DFT results

betaII-lithium zinc silicate
functional: DFT-r2SCAN
electron density of states mass: 0.46 m_e
effective density of conduction states at 300 K: 7.9e+18 per cm³
distance to the next conduction band: 2.62 eV
hole mass: 4.8 m_e
hole density of states mass: 6.4 m_e
effective density of valence states at 300 K: 4.1e+20 per cm³

Ba2PrPaO6 in P2_1/c, No. 14
functional: DFT-r2SCAN
electron density of states mass: 14 m_e
effective density of conduction states at 300 K: 1.3e+21 per cm³
distance to the next conduction band: 0.00 eV
hole mass: 1.9 m_e
hole density of states mass: 4.7 m_e
effective density of valence states at 300 K: 2.5e+20 per cm³